| Crystal | Space group | Theory | Nearest neighbours (Er–Mg) [Å] |
|---|---|---|---|
| Er2Mg | I4/mmm | r²SCAN | 3.31 |